Calculated properties

GGA-PBEsol run on In2Ga7BN10 (#1) (remark: doubtful: it relaxed to a cell whose proportions differ from the given one's by over 8%) finished: average electron effective mass = 0.15 mₑ
rev-vdW-DF2 run on Ge4BiSb3S4Te6 (Cm) (remark: doubtful) finished: average electron effective mass = 0.24 mₑ
r²SCAN run on orthorhombic perovskite YGaO3 finished: average electron effective mass = 0.47 mₑ
HSE run on ZrSn3O8 (#71) finished: average electron effective mass = 0.30 mₑ